CaFeCoC2 [I-4m2] / DFT (LDA) / electronic DOS in a window of about ±0.4 eV centered on the Fermi energy 0.419 states/eV per atom
Pd9AgSn2 [P4/mmm], Co substituting for Pd (site 2 of 4), 1 in 18 / r²SCAN+rVV10 / electronic DOS in a window of about ±0.4 eV centered on the Fermi energy 0.664 states/eV per atom / spin polarization P close to the Fermi level -6.24 % / cell spin magnetic moment 2.141 μB / highest spin magnetic moment among all atomic sites 1.984 μB
ordered LaP₀.₈Sb₀.₂ [C2/m, monoclinic], neutral phosphorus vacancy (site 1 of 2), relative to the pure elements, supercell of 30 atoms / BLYP (remark: doubtful: it includes the strain energy of another functional's geometry) / E_f 3.2 eV
Rb₂PbO₃ [Pnma, orthorhombic], (100) slab, 9.1 Å thick film / HSE03 (remark: doubtful: it includes the strain energy of another functional's geometry) / specific surface energy 0.9 J/m^2